vdW-DF-C09 gives monoclinic Ca₅O₆V [#12] (-1% [010] uniaxial strain) (remark: not the ground state) a largest spin moment on one atom of 2.503 μB.
MGGAC gives rhombohedral IrLa₆O₁₂ [#148] (+2.4% [0001] uniaxial strain) a largest spin moment on one atom of 0.570 μB.
PBEsol+SOC gives trigonal CoCu₂In₂ [#156] (P = 4 GPa) (remark: doubtful) a largest spin moment on one atom of 0.213 μB.
MS-B86bl predicts that CsLiMnTe2 [I-4m2] (remark: not the ground state) has a largest spin moment on one atom of 4.404 μB.